Computed values

| Formula | System | Method | Remark | Result |
|---|---|---|---|---|
| OH-terminated amorphous SiO2 (4.1 OH nm⁻²) | reaction O-H* + Ru(EtCp)2 → O-Ru(EtCp)* + EtCpH (Ru(EtCp)2 = bis(ethylcyclopentadienyl)ruthenium) at a full inhibitor layer of pivalic acid (bound by tBuCOOH + OH* → C5H9O2* + H2O; 2.8 per nm²), 10 Pa gas pressure, 1.45 nm² cell | transition-state theory on HSE06-D3(BJ)//r²SCAN+rVV10 | not checked against measurements; one patch of a glass that a learned potential made; the slab has a lower form; with estimated vibrations | log₁₀ of the net reaction rate per surface site (s⁻¹) at 150 °C, side reactions ignored -38.8; log₁₀ of the net reaction rate per surface site (s⁻¹) at 250 °C, side reactions ignored -32.0; log₁₀ of the net reaction rate per surface site (s⁻¹) at 350 °C, side reactions ignored -27.4 |
| one Ti atom on free-standing pristine monolayer MoS2 in the 1H phase, under 6% biaxial tension | - | RPBE on r²SCAN+rVV10 geometries | the same calculation in r2SCAN+rVV10 missed its lab check; may not be converged; the highest hop lies on one face, not in the crossing | energy at the penetration transition state, referenced to the free atom -2.17 eV |
| a-Si3N4 surface bearing 4.3 NH2 groups and 4.3 NH groups per nm² | reaction N-H* + SiH3(NSi2H6) → N-SiH3* + disilazane, 10 Pa gas pressure, 1.16 nm² cell | transition-state theory on r²SCAN+rVV10 | this method missed its lab check on sticking probabilities; its edge-sharing tetrahedra may be unusually reactive; one patch of a glass that a learned potential made; the slab has a lower form; with estimated vibrations | lg(A/s⁻¹) for the forward reaction of the adsorbed reactant, T = 250 °C 12.1; log10[k(250 °C)/s⁻¹] for the adsorbed precursor state reacting 3.0 |
| amorphous In-Ga oxide (In:Ga = 1:5) | O atom (bonded to 1 In and 2 Ga; 3.43 Å from the defect) at interstitial H (charge +1; as a hydroxyl; nearest metals Ga at 2.3 Å, Ga at 2.6 Å, Ga at 2.6 Å, Ga at 2.7 Å and Ga at 2.9 Å) | LAK on r²SCAN geometries | such values missed their lab check; a learned potential made the glass | C_Q(¹⁷O) 5.21 MHz |
| substitutional nitrogen (N_O) with additional hydrogen near the a-HfO2/a-InGaZn4O7 heterointerface | z = 6.7 Å into amorphous InGaZn4O7, with z = 0 at interface 1 | HSE | one site in one model; not checked against measurements | binding energy with respect to atomic H (positive = exothermic binding), q = 0 → 0 4.39 eV; energy released on binding a free H atom, with the Fermi level at the conduction-band minimum of amorphous InGaZn4O7 3.47 eV |
| single gas-phase pair of neutral Ni and Pd atoms | most stable electronic state found, E = 0 for the dissociated atoms | scalar-relativistic CCSD(T) | not checked against measurements | E_int at R = 1.3 Å 29.45 eV; E_int at R = 1.4 Å 17.64 eV; E_int at R = 1.5 Å 10.23 eV; E_int at R = 1.6 Å 5.460 eV; E_int at R = 1.8 Å 0.572 eV; E_int at R = 2 Å -1.087 eV |
| reaction Ru(chd)* + O* → Ru(cyclo[CH2CHCHCHCHCH])* + OH* on Ru(0001) | chd: 1,3-cyclohexadiene | r²SCAN+rVV10//rev-vdW-DF2 | the same calculation in rev-vdW-DF2 missed its lab check | E_a relative to separately adsorbed reactants 1.42 eV |
| the asymmetric 33° grain boundary (-7 7 -2)/(-5 5 -6) in θ-CuAl2 | - | r²SCAN | may depend on the cell's size | largest interstitial site radius, center to nearest nucleus 2.22 Å |
| single Co adatom at an A step (with a square microfacet) of Ni(111) | - | RPBE | - | ΔE(terrace → step foot) -0.871 eV |
| single gas-phase pair of neutral Cu and Lu atoms | lowest-lying state found, unrestricted orbitals | scalar-relativistic r²SCAN | - | number of unpaired electrons (n_α − n_β) at r = 0.8 Å 2; number of unpaired electrons (n_α − n_β) at r = 0.9 Å 2; number of unpaired electrons (n_α − n_β) at r = 1 Å 2; number of unpaired electrons (n_α − n_β) at r = 1.1 Å 2; number of unpaired electrons (n_α − n_β) at r = 1.2 Å 2; number of unpaired electrons (n_α − n_β) at r = 1.3 Å 2 |
| amorphous Al2O3 with a surface OH density of 7.2 nm⁻² | surface Al atom (bonded to 5 O, and to F of the adsorbate; 2.0 Å below the adsorbate-free surface's top heavy atom) beside intact adsorbed SiMe3F, coverage 0.90 × 10¹⁴ cm⁻² | PBEsol ΔSCF on r²SCAN+rVV10 geometries | its lab check passed, but had no case like this; one small patch, and a learned potential made the glass; the surface is metastable, as it has a lower form; its calibration, in a metal, may not carry over | Al 2p3/2 XPS peak position on a binding-energy scale zeroed at the adsorbate-free surface's vacuum level and calibrated with one measured line 79.81 eV |
| bare diamond(100), with symmetric dimers (2×1) | surface C atom (bonded to 4 C; 1.7 Å below the surface's top heavy atom; one of 8 alike) | r²SCAN on r²SCAN+rVV10 geometries | - | Q_Bader of C (ground state) 0.03 e; C Bader charge (core-hole state, incl. hole charge) -0.93 e |
| elementary step Mo(NH3)F2* → Mo(NH2)(HF)F* on β-Mo2N(001) with Mo/N termination | - | harmonic transition-state theory on RPBE//rev-vdW-DF2 | - | decadic logarithm of the forward rate coefficient in s⁻¹ at 200 °C 1.7; decadic logarithm of the forward rate coefficient in s⁻¹ at 300 °C 3.5; decadic logarithm of the forward rate coefficient in s⁻¹ at 400 °C 4.7; log10(k_rev/s⁻¹) at 300 °C 11.0 |
| Al in place of N in the a-Al2O3 stack between TiN(001) electrodes | distance to the outermost electrode plane 1.8 Å, interface 1, neighbours: 1 Al, 5 Ti, sheet density 8.6×10¹³ cm⁻² | r²SCAN | one site in one model; the defect moves or rebonds away from this site; includes a wider rearrangement of the stack; not checked against measurements | formation energy at the electrode's Fermi level (against fcc Al and N2 molecules) 6.07 eV |
| fluorinated monoclinic HfO2(001) surface with 7.6 bridging F atoms per nm² | surface F atom (bonded to 2 Hf, and to Hf of the adsorbate; 0.1 Å above the adsorbate-free surface's top heavy atom) beside intact adsorbed HfCl4, coverage 0.95 × 10¹⁴ cm⁻² | HSE06 ΔSCF on r²SCAN+rVV10 geometries | its lab check passed, but had no case like this; one of several forms of this termination; the surface is metastable, as it has a lower form | F 1s XPS peak position on a binding-energy scale zeroed at the adsorbate-free surface's vacuum level and calibrated with one measured line 691.20 eV |
| the gas-phase ion-pair formation e⁻ + SnCp → Sn⁺ + Cp⁻ + e⁻ | - | ωB97M-V//ωB97X-D3(BJ) | not checked against measurements | E_th (thermochemical, 0 K) 7.58 eV |
| model native oxide of Mo: a-MoO3, 4.1 OH nm⁻² | reaction O-H* + MoCl5 → O-MoCl4* + HCl at a full inhibitor layer of aniline (bound by aniline + OH* → C6H6N* + H2O; 2.7 per nm²), slab cell with a surface area of 1.46 nm² | HSE06-D3(BJ)//r²SCAN+rVV10 | not checked against measurements; one patch of a glass that a learned potential made | reaction energy including product desorption, relative to the separated reactants -1.05 eV |
| HfO2/SiO2 on Si(001) | O atom (bonded to 3 Hf at 1.95 to 2.23 Å; 0.1 Å into the amorphous SiO2 from the SiO2/HfO2 interface nearest the channel's lower face) in a stack | HSE06 ΔSCF | atoms' shifts narrowly missed their lab check; one small model of the interface | O 1s binding energy shift with respect to the average peak position within the amorphous SiO2 on the upper surface of the channel -1.06 eV |
| a-InGaO (In:Ga = 1:1) | Ga atom (bonded to 4 O; 3.07 Å from the defect) at interstitial H (charge +1; as a hydroxyl; nearest metals Ga at 2.4 Å, Ga at 2.5 Å, In at 2.5 Å, In at 2.6 Å and Ga at 3.1 Å) | LAK on r²SCAN geometries | such values missed their lab check; a learned potential made the glass | gallium-71 quadrupolar coupling C_Q 25.1 MHz |
| H-terminated Ge(110) (one H per surface Ge atom) | etch step (*Ge)(*GeH)GeF2 + HF(g) → (*Ge)GeF3 + *GeH2 (HF breaking the Ge-Ge chain bond; once the site has reacted with 1 HF), 1.36 nm² slab model | r²SCAN+rVV10 | - | Ge-F distance at the transition state (a bond that the reaction forms) 2.00 Å; Ge-H distance at the transition state (a bond that the reaction forms) 1.83 Å; scissile F–H bond length in the transition structure 1.16 Å; TS bond distance of the Ge–Ge bond cleaved in the reaction 2.98 Å; lower limit for the imaginary reaction-coordinate frequency of the activated complex 759 1/cm |
| dissociation of Al(CH3CH(CH2)CH3)2(acac)* into Al(CH3CH(CH2)CH3)(acac)* and CH3CH(CH2)CH3* on Al/Sc-terminated Al3Sc(111) | acac: acetylacetonate | harmonic transition-state theory on RPBE//rev-vdW-DF2 | - | 300 °C reverse rate constant per site at unit coverages, log10(k/s⁻¹) -0.6; log10 of the reactive sticking coefficient at 300 °C -26.5 |
| a-InZnO (In:Zn = 1:3) | In atom (bonded to 6 O; 3.13 Å from the defect) at interstitial H (charge -1; as H on metal; nearest metals Zn at 1.6 Å, Zn at 1.9 Å, In at 2.9 Å, Zn at 3.0 Å and Zn at 3.0 Å) | r²SCAN | not checked against measurements; a learned potential made the glass; usually not the lowest form at this charge; without the cell's charged background, about 0.2 eV higher per unit of positive charge; with the core hole its sign may differ | initial-state In 1s core-level shift (CLS) from the mean In binding energy in the defect-free film 0.20 eV; initial-state indium 1s core-electron binding energy minus that of the same atom without the defect 0.14 eV |
| gaseous TaCl4(NEtMe) | name: tetrachloro(ethylmethylamido)tantalum | r²SCAN-D4//ωB97X-D3(BJ) | not checked against measurements; the ion is at best metastable | adiabatic ionization potential 8.14 eV |
| aqueous conversion of [In(HPO4)(H2O)5]⁺ (octahedral, singlet, ligand bound by 1 phosphoryl O, protonated at phosphoryl O) to [In(HPO4)(H2O)4]⁺ (octahedral, singlet, ligand bound by 2 phosphoryl O, protonated at phosphoryl O) | balanced by liquid water; ligand, in any protonation state: phosphate | ωB97M-V/SMD//B3LYP-D4 with no outer waters | not checked against measurements | standard Gibbs energy difference (products − reactants) at 25 °C 11.6 kJ mol⁻¹ |
| tetragonal (P42/nmc) Hf0.25Zr0.75O2 with Sr on 3.12% of the cation sites and compensating vacancies on 1.56% of the O sites | stress-free, one quasi-random Zr24Hf7SrO63 cell | LDA | not checked against measurements | tr(ε_∞)/3 5.44 |
| process e⁻ + AsH(SiH3) → AsH + SiH3⁻ (dissociative attachment, gas phase) | - | B2GP-PLYP-D3(BJ)//ωB97X-D3(BJ) | not checked against measurements | E_th (thermochemical, 0 K) 1.32 eV |
| amorphous form of InGaZnO4 | O atom (bonded to 1 In, 1 Ga and 1 Zn; 3.22 Å from the defect) at an O vacancy holding one H (charge -1; as H on metal; the missing O was bonded to 3 In; nearest metals In at 1.9 Å, In at 2.0 Å, In at 2.2 Å, Zn at 3.0 Å and In at 3.1 Å) | LAK on r²SCAN geometries | such values missed their lab check; a learned potential made the glass; it may ionize in a larger cell; metals trap two of the electrons, and in HSE06 such forms are almost never as stable as charge +1 | C_Q(¹⁷O) 4.08 MHz |
| the gas-phase dissociative electron attachment e⁻ + GeH2Br → GeHBr + H⁻ | - | ωB97M-V//ωB97X-D3(BJ) | not checked against measurements | E_th (thermochemical, 0 K) 1.10 eV |
| sulfur solute at the Σ11[1-10](113) symmetrical tilt grain boundary in face-centered cubic rhodium | areal solute density 1/0.84 nm⁻² | GGA-PBEsol | the same calculation in r2SCAN missed its lab check | solute segregation energy to the lowest-energy site from a substitutional site in bulk Rh (negative if bound) -0.68 eV |
| Cu2O(100) with 5.6 bridging OH/nm² (model of native copper oxide) | reaction C6H6N* + H2O → aniline + OH* at a full inhibitor layer of aniline (bound by aniline + OH* → C6H6N* + H2O; 4.2 per nm²), 10 Pa gas pressure, 1.43 nm² cell | transition-state theory on HSE06-D3(BJ)//r²SCAN+rVV10 | r2SCAN+rVV10 missed its lab check on layers' densities and losses; a higher saddle may lie on the way; an unconfirmed saddle; the top comes before the co-reactant splits; with estimated vibrations | Arrhenius activation energy for reaction from the adsorbed state (250 °C) 1.45 eV; log10[k(250 °C)/s⁻¹] for the adsorbed precursor state reacting 0.6; log10 of the reaction probability at 250 °C -13.8 |
| SnO2 (P42/mnm) with Ce on 6.25% of the Sn sites (1.7×10²¹ cm⁻³) | periodic array of neutral dopants, at the undoped r2SCAN lattice, no spin-orbit coupling | TASK on r²SCAN geometries | the same calculation in HSE06 missed its lab check; other states lie between the host-like edges | calculated shift in bandgap energy from the undoped to the doped crystal (host-like band edges) 0.386 eV |
| transformation of Si(OH)3(OSi(OH)3) into Si(OH)3(OP(O)(OH)2) by aqueous H3PO4 with release of Si(OH)4 | 1 M undissociated species in pure water, implicit solvent only | ωB97M-V/C-PCM//B3LYP-D4 | checked against only a few measurements | Δ_rG(25 °C) 6.6 kJ mol⁻¹ |